Calculations on 3C-SiC [F-43m] with DFT-PBE yield a relative energy E_rel (reference: R3m structure) of 0.51 meV atom⁻¹.